Simulation summary

Zr3Pd4Bi2Sb2 [I-42m], (101)-oriented surface, outermost layer a half-occupied layer of Bi, subsurface Pd; r²SCAN; perpendicular relaxation of the outermost bismuth atoms away from the slab's central plane: -0.14 Å